Calculated properties

[r2SCAN on r2SCAN+rVV10 geometries] Mo(110), with half a layer of O in threefold hollows (2×1), surface Mo atom (bonded to 2 O and 10 Mo, and to N of the adsorbate; 1.0 Å below the adsorbate-free surface's top heavy atom) beside intact adsorbed Ti(NMe2)4, coverage 0.89 per nm² (remark: at best metastable, as a reacted form is lower): Bader charge of Mo (ground state) = 0.71 e, Bader charge of Mo (with the core hole, counting its charge) = 0.24 e